Sc3Ag4Ge4 in Immm; r2SCAN; unscreened plasma energy of free electrons: 2.88 eV; least unscreened plasma energy over polarisations: 2.01 eV; lowest plasmon: 14.38 eV; sunlight absorbed by an opaque piece: 48 %; daylight through a 10 nm film: 20 %; width of hyperbolic range: 0.00 eV